First-principles data

According to r2SCAN molecular dynamics, one impact of a neutral 25 eV He atom on clean W(100) surface (incident along the normal, on a line that passes 0.19 Å from W 1.5 Å below the top and 0.21 Å from W 4.7 Å below the top, slab at 0 K, depths below the host's highest atom, negative above it) (remark: one trajectory, not a mean) has a substrate kinetic energy Ek at 0.4 fs of 0.00 eV, a substrate kinetic energy Ek at 2.3 fs of 0.00 eV, a substrate kinetic energy Ek at 4.1 fs of 0.00 eV, a substrate kinetic energy Ek at 6.1 fs of 0.00 eV, a substrate kinetic energy Ek at 8.1 fs of 0.00 eV and a substrate kinetic energy Ek at 10.3 fs of 0.08 eV.
At the r2SCAN molecular dynamics level, one impact of a neutral 6.8 eV Xe atom on clean Pt(111) surface (30° off normal, 0 K slab, initial line of flight 2.00 and 1.15 Å from two Pt atoms of the top layer, depth z positive into the slab from the outermost host atom) (remark: one trajectory, not a mean) shows a substrate kinetic energy Ek at 1.3 fs of 0.00 eV, a substrate kinetic energy Ek at 24 fs of 0.00 eV, a substrate kinetic energy Ek at 44.4 fs of 0.00 eV, a substrate kinetic energy Ek at 64.9 fs of 0.00 eV, a substrate kinetic energy Ek at 86.4 fs of 0.06 eV and a substrate kinetic energy Ek at 118.7 fs of 1.31 eV.